When SF6 adsorbed on clean cubic TaN(100) (distorted) (coverage 0.65 per nm², reacted: split into SF2 (on Ta) and 4 × F (on Ta), 4 S-F bonds opened) is calculated with rev-vdW-DF2 (remark: the thin slab distorts; the surface is metastable, as it has a lower form), the shortest F-Ta bond length between adsorbate and surface is 1.91 angstrom. We ran transition-state theory on ωB97M-V//r²SCAN+rVV10 on the reaction OH* + BuSH → SBu* + H2O (BuSH = butanethiol) on hydroxyl-covered hexagonal La2O3(0001) (OH coverage 10.0 nm⁻²) (1.20 nm² periodic slab, gas held at 10 Pa) (remark: r2SCAN+rVV10 missed its lab check on sticking probabilities; an upper limit; includes a rearrangement of the surface; no saddle was found; the slab has a lower form; the surface has many forms, and lower ones may exist) and found that its log10(r_net / s⁻¹) per site at 150 °C, competing reactions neglected is 4.4, its log10(r_net / s⁻¹) per site at 250 °C, competing reactions neglected is 4.3, its log10(r_net / s⁻¹) per site at 350 °C, competing reactions neglected is 4.2 and its log10(r_net / s⁻¹) per site at 450 °C, competing reactions neglected is 4.1.